{"formula": "orthorhombic AuY3C", "sg": "Pnma, no. 62", "xc": "r2SCAN", "electrons per atom (filled shells, Y 4d)": 2.0, "electrons per atom (filled shells, Au 5d)": 9.6, "band centre from the Fermi level (filled shells, Au 5d) [eV]": -4.94, "electrons per atom (filled shells, C 2p)": 3.4, "band centre from the Fermi level (filled shells, C 2p) [eV]": -1.97}
{"formula": "tetragonal In5AgZr4", "sg": "P4/mmm, no. 123", "xc": "r2SCAN", "electrons per atom (filled shells, Zr 4d)": 3.1, "band centre from the Fermi level (filled shells, Zr 4d) [eV]": -1.63, "electrons per atom (filled shells, Ag 4d)": 9.8, "band centre from the Fermi level (filled shells, Ag 4d) [eV]": -5.54, "electrons per atom (filled shells, In 5s)": 1.1, "band centre from the Fermi level (filled shells, In 5s) [eV]": -6.22}
{"formula": "U2Ga3Al", "sg": "P63/mmc", "xc": "r2SCAN", "electrons per atom (filled shells, U 6d)": 2.7, "band centre from the Fermi level (filled shells, U 6d) [eV]": -2.86, "electrons per atom (filled shells, U 5f)": 3.0, "band centre from the Fermi level (filled shells, U 5f) [eV]": -0.80, "electrons per atom (filled shells, Ga 4s)": 0.9, "band centre from the Fermi level (filled shells, Ga 4s) [eV]": -6.76}
{"formula": "monoclinic Sc6Ge2BiSe3", "sg": "C2/m, no. 12", "xc": "r2SCAN", "electrons per atom (filled shells, Bi 6s)": 1.6, "band centre from the Fermi level (filled shells, Bi 6s) [eV]": -11.48, "electrons per atom (filled shells, Bi 6p)": 3.9, "band centre from the Fermi level (filled shells, Bi 6p) [eV]": -2.76, "electrons per atom (filled shells, Se 4p)": 4.8, "band centre from the Fermi level (filled shells, Se 4p) [eV]": -4.60}
{"formula": "trigonal ordered Rb1.5Li0.5SeO3", "sg": "P-3m1, no. 164", "xc": "r2SCAN", "electrons per atom (filled shells, Rb 4p)": 6.0, "band centre from the valence band top (filled shells, Rb 4p) [eV]": -8.93, "electrons per atom (filled shells, Se 4p)": 2.2, "band centre from the valence band top (filled shells, Se 4p) [eV]": -4.51, "electrons per atom (filled shells, O 2p)": 5.0, "band centre from the valence band top (filled shells, O 2p) [eV]": -2.00}
{"formula": "orthorhombic Nb5Ti5Si6", "sg": "Amm2, no. 38", "xc": "r2SCAN", "electrons per atom (filled shells, Ti 3d)": 3.0, "band centre from the Fermi level (filled shells, Ti 3d) [eV]": -1.78, "electrons per atom (filled shells, Nb 4d)": 4.3, "band centre from the Fermi level (filled shells, Nb 4d) [eV]": -2.25, "electrons per atom (filled shells, Si 3p)": 3.0, "band centre from the Fermi level (filled shells, Si 3p) [eV]": -3.31}
{"formula": "CrFe2Rh2", "sg": "C2/c", "xc": "r2SCAN", "electrons per atom (filled shells, Cr 3d)": 4.9, "band centre from the Fermi level (filled shells, Cr 3d) [eV]": -2.54, "electrons per atom (filled shells, Fe 3d)": 6.5, "band centre from the Fermi level (filled shells, Fe 3d) [eV]": -3.27, "electrons per atom (filled shells, Rh 4d)": 8.4, "band centre from the Fermi level (filled shells, Rh 4d) [eV]": -3.00}
{"formula": "Au3In2Ga", "sg": "Cmcm", "xc": "r2SCAN", "electrons per atom (filled shells, Au 5d)": 9.6, "band centre from the Fermi level (filled shells, Au 5d) [eV]": -5.08, "electrons per atom (filled shells, In 5s)": 1.3, "band centre from the Fermi level (filled shells, In 5s) [eV]": -5.39, "electrons per atom (filled shells, In 5p)": 2.0, "band centre from the Fermi level (filled shells, In 5p) [eV]": -3.61}
{"formula": "tetragonal TaCu2AgSe4", "sg": "P-42m, no. 111", "xc": "r2SCAN+rVV10", "electrons per atom (filled shells, Ag 4d)": 9.8, "band centre from the valence band top (filled shells, Ag 4d) [eV]": -4.01, "electrons per atom (filled shells, Cu 3d)": 9.7, "band centre from the valence band top (filled shells, Cu 3d) [eV]": -2.28, "electrons per atom (filled shells, Ta 5d)": 4.0, "electrons per atom (filled shells, Se 4p)": 4.6}
{"formula": "triclinic C6H6N2O3", "sg": "P-1, no. 2", "xc": "r2SCAN+rVV10", "electrons per atom (filled shells, C 2p)": 2.4, "band centre from the valence band top (filled shells, C 2p) [eV]": -5.03, "electrons per atom (filled shells, H 1s)": 0.6, "band centre from the valence band top (filled shells, H 1s) [eV]": -5.26, "electrons per atom (filled shells, O 2p)": 4.6, "band centre from the valence band top (filled shells, O 2p) [eV]": -3.04}
{"formula": "orthorhombic PdRhMg4La2", "sg": "Amm2, no. 38", "xc": "r2SCAN", "electrons per atom (filled shells, Pd 4d)": 9.5, "band centre from the Fermi level (filled shells, Pd 4d) [eV]": -3.37}
{"formula": "hexagonal Co6HfAs4", "sg": "P-6m2, no. 187", "xc": "r2SCAN", "electrons per atom (filled shells, As 4p)": 3.7, "band centre from the Fermi level (filled shells, As 4p) [eV]": -5.43}
{"formula": "monoclinic Pt2Ni7Co2", "sg": "C2/m, no. 12", "xc": "r2SCAN", "electrons per atom (filled shells, Co 3d)": 7.7, "band centre from the Fermi level (filled shells, Co 3d) [eV]": -2.93, "electrons per atom (filled shells, Ni 3d)": 8.8, "band centre from the Fermi level (filled shells, Ni 3d) [eV]": -2.24, "electrons per atom (filled shells, Pt 5d)": 9.0, "band centre from the Fermi level (filled shells, Pt 5d) [eV]": -3.97}
{"formula": "trigonal CsLuSe2O8", "sg": "P-3, no. 147", "xc": "r2SCAN", "electrons per atom (filled shells, Cs 5p)": 6.0, "band centre from the valence band top (filled shells, Cs 5p) [eV]": -5.11, "electrons per atom (filled shells, Lu 5d)": 1.2, "band centre from the valence band top (filled shells, Lu 5d) [eV]": -3.12, "electrons per atom (filled shells, Lu 4f)": 14, "band centre from the valence band top (filled shells, Lu 4f) [eV]": -1.40}
{"formula": "triclinic Cu5Pt6", "sg": "P-1, no. 2", "xc": "r2SCAN", "electrons per atom (filled shells, Pt 5d)": 9.1, "band centre from the Fermi level (filled shells, Pt 5d) [eV]": -3.24, "electrons per atom (filled shells, Cu 3d)": 9.7, "band centre from the Fermi level (filled shells, Cu 3d) [eV]": -2.41}
{"formula": "monoclinic Sn3W2Sc4C3", "sg": "C2/c, no. 15", "xc": "r2SCAN", "electrons per atom (filled shells, Sc 3d)": 1.9, "band centre from the Fermi level (filled shells, Sc 3d) [eV]": -2.74, "electrons per atom (filled shells, W 5d)": 4.9, "band centre from the Fermi level (filled shells, W 5d) [eV]": -3.29, "electrons per atom (filled shells, Sn 5s)": 1.5, "band centre from the Fermi level (filled shells, Sn 5s) [eV]": -7.75}
{"formula": "rhombohedral TaLaN2", "sg": "R-3m, no. 166", "xc": "r2SCAN", "electrons per atom (filled shells, La 5d)": 1.8, "band centre from the Fermi level (filled shells, La 5d) [eV]": -3.06, "electrons per atom (filled shells, La 4f)": 0.3, "band centre from the Fermi level (filled shells, La 4f) [eV]": -2.45, "electrons per atom (filled shells, Ta 5d)": 2.9, "band centre from the Fermi level (filled shells, Ta 5d) [eV]": -4.59}
{"formula": "triclinic MnLiAs2O7", "sg": "P1, no. 1", "xc": "r2SCAN+U", "electrons per atom (filled shells, Mn 3d)": 4.9, "band centre from the valence band top (filled shells, Mn 3d) [eV]": -3.54, "electrons per atom (filled shells, As 4s)": 0.5, "band centre from the valence band top (filled shells, As 4s) [eV]": -9.56, "electrons per atom (filled shells, As 4p)": 1.2, "band centre from the valence band top (filled shells, As 4p) [eV]": -5.66}
{"formula": "Ba(H2PO4)2", "sg": "Pccn", "xc": "r2SCAN", "electrons per atom (filled shells, Ba 5p)": 6.0, "band centre from the valence band top (filled shells, Ba 5p) [eV]": -9.71, "electrons per atom (filled shells, H 1s)": 0.4, "band centre from the valence band top (filled shells, H 1s) [eV]": -7.35, "electrons per atom (filled shells, P 3p)": 1.1, "band centre from the valence band top (filled shells, P 3p) [eV]": -4.90}
{"formula": "orthorhombic C3H9Cl3GaSb", "sg": "Pnma, no. 62", "xc": "r2SCAN+rVV10", "electrons per atom (filled shells, C 2p)": 3.6, "band centre from the valence band top (filled shells, C 2p) [eV]": -3.35, "electrons per atom (filled shells, H 1s)": 0.7, "band centre from the valence band top (filled shells, H 1s) [eV]": -5.25, "electrons per atom (filled shells, Cl 3p)": 5.5, "band centre from the valence band top (filled shells, Cl 3p) [eV]": -1.39}
{"formula": "monoclinic C2H6F3NOSi", "sg": "P2_1/c, no. 14", "xc": "r2SCAN+rVV10", "electrons per atom (filled shells, C 2p)": 3.1, "band centre from the valence band top (filled shells, C 2p) [eV]": -3.91, "electrons per atom (filled shells, O 2p)": 4.6, "band centre from the valence band top (filled shells, O 2p) [eV]": -2.87, "electrons per atom (filled shells, F 2p)": 5.6, "band centre from the valence band top (filled shells, F 2p) [eV]": -4.23}
{"formula": "tetragonal ZnIr2ZrLa", "sg": "I-4m2, no. 119", "xc": "r2SCAN", "electrons per atom (filled shells, La 5d)": 2.1, "band centre from the Fermi level (filled shells, La 5d) [eV]": -2.79, "electrons per atom (filled shells, La 4f)": 0.2, "band centre from the Fermi level (filled shells, La 4f) [eV]": -2.12, "electrons per atom (filled shells, Zr 4d)": 3.1, "band centre from the Fermi level (filled shells, Zr 4d) [eV]": -2.57}
{"formula": "triclinic BaLa2TeO8", "sg": "P-1, no. 2", "xc": "r2SCAN", "electrons per atom (filled shells, Ba 5p)": 5.9, "band centre from the valence band top (filled shells, Ba 5p) [eV]": -11.30, "electrons per atom (filled shells, La 5d)": 1.1, "band centre from the valence band top (filled shells, La 5d) [eV]": -2.83, "electrons per atom (filled shells, La 4f)": 0.2, "band centre from the valence band top (filled shells, La 4f) [eV]": -1.93}
{"formula": "RbKZrF6", "sg": "P-31c", "xc": "r2SCAN", "electrons per atom (filled shells, Rb 4p)": 6.0, "band centre from the valence band top (filled shells, Rb 4p) [eV]": -6.12, "electrons per atom (filled shells, K 3p)": 6.0, "band centre from the valence band top (filled shells, K 3p) [eV]": -8.91, "electrons per atom (filled shells, Zr 4d)": 1.5, "band centre from the valence band top (filled shells, Zr 4d) [eV]": -1.80}
{"formula": "orthorhombic Pt5Co2Fe", "sg": "Pbam, no. 55", "xc": "r2SCAN", "electrons per atom (filled shells, Fe 3d)": 6.5, "band centre from the Fermi level (filled shells, Fe 3d) [eV]": -3.65, "electrons per atom (filled shells, Co 3d)": 7.6, "band centre from the Fermi level (filled shells, Co 3d) [eV]": -2.64, "electrons per atom (filled shells, Pt 5d)": 9.0, "band centre from the Fermi level (filled shells, Pt 5d) [eV]": -3.60}
{"formula": "Cs2B12I12", "sg": "R-3", "xc": "r2SCAN+rVV10", "electrons per atom (filled shells, Cs 5p)": 6.0, "band centre from the valence band top (filled shells, Cs 5p) [eV]": -7.70, "electrons per atom (filled shells, B 2p)": 2.4, "electrons per atom (filled shells, I 5p)": 5.1, "band centre from the valence band top (filled shells, I 5p) [eV]": -1.73}
{"formula": "La5SnSb4", "sg": "I4/m", "xc": "r2SCAN+rVV10", "electrons per atom (filled shells, La 5d)": 2.0, "electrons per atom (filled shells, La 4f)": 0.1, "band centre from the Fermi level (filled shells, La 4f) [eV]": -0.97, "electrons per atom (filled shells, Sn 5s)": 1.5, "band centre from the Fermi level (filled shells, Sn 5s) [eV]": -6.29, "electrons per atom (filled shells, Sn 5p)": 3.0}
{"formula": "hexagonal Bi2NbZr6", "sg": "P-62m, no. 189", "xc": "r2SCAN", "electrons per atom (filled shells, Bi 6p)": 3.6, "band centre from the Fermi level (filled shells, Bi 6p) [eV]": -3.50}
{"formula": "monoclinic ThBaK2Se4", "sg": "P2/m, no. 10", "xc": "r2SCAN+rVV10", "electrons per atom (filled shells, K 3p)": 6.0, "band centre from the valence band top (filled shells, K 3p) [eV]": -13.04, "electrons per atom (filled shells, Ba 5p)": 6.0, "band centre from the valence band top (filled shells, Ba 5p) [eV]": -11.78, "electrons per atom (filled shells, Th 6d)": 2.3, "electrons per atom (filled shells, Th 5f)": 0.6}
{"formula": "monoclinic TaMn2Ag2S6", "sg": "C2/m, no. 12", "xc": "r2SCAN", "electrons per atom (filled shells, Ag 4d)": 9.8, "band centre from the Fermi level (filled shells, Ag 4d) [eV]": -3.78, "electrons per atom (filled shells, Mn 3d)": 5.3, "band centre from the Fermi level (filled shells, Mn 3d) [eV]": -3.27, "electrons per atom (filled shells, Ta 5d)": 3.5, "electrons per atom (filled shells, S 3p)": 4.8}
{"formula": "CuCo4GaS8", "sg": "F-43m", "xc": "r2SCAN", "electrons per atom (filled shells, Cu 3d)": 9.6, "band centre from the valence band top (filled shells, Cu 3d) [eV]": -2.12, "electrons per atom (filled shells, Co 3d)": 7.6, "band centre from the valence band top (filled shells, Co 3d) [eV]": -1.75, "electrons per atom (filled shells, Ga 4s)": 1.0, "band centre from the valence band top (filled shells, Ga 4s) [eV]": -8.38}
{"formula": "tetragonal Zn2Pd9Sc", "sg": "P4/mmm, no. 123", "xc": "r2SCAN", "electrons per atom (filled shells, Sc 3d)": 1.7, "band centre from the Fermi level (filled shells, Sc 3d) [eV]": -2.60, "electrons per atom (filled shells, Pd 4d)": 9.4, "band centre from the Fermi level (filled shells, Pd 4d) [eV]": -2.64, "electrons per atom (filled shells, Zn 3d)": 10, "band centre from the Fermi level (filled shells, Zn 3d) [eV]": -6.92}